Simulation summary

- Mn2 S1 Se2 [#166]: r2SCAN volume 20 Å³ per atom